We ran HSE06 on a P-on-O substitution (PO) in cubic In2O3 (charge +2, spin 1/2, about C1 symmetry, nucleus: In with 5 O at 2.11 to 2.23 Å and 1 P at 2.74 Å, 2.74 Å from the atom with the most spin) (remark: this charge is never the stable one; the isotropic part lacks core polarization) and found that its Fermi contact hyperfine parameter a of ¹¹⁵In is -2.22 MHz and its anisotropic ¹¹⁵In hyperfine interaction constant b (A∥ = a + 2b) is 21.5 MHz.